DFT results

amorphous SiO2 with 4.1 F/nm², ligand transfer F* + SiCl(CH3)3 → Cl* + SiF(CH3)3, which hands Cl to a top Si atom (originally bonded to 3 O and 1 F), lateral cell area of 1.45 nm² | r2SCAN+rVV10 (remark: not checked against measurements; one patch of a glass that a learned potential made; the surface is metastable, as it has a lower form) | adsorption energy before reaction (negative if bound) -0.41 eV | reaction energy (from the separated reactants to the separated products) 0.18 eV | reaction energy (from the separated reactants to the adsorbed products, before desorption) -0.04 eV | desorption energy of the gaseous product 0.22 eV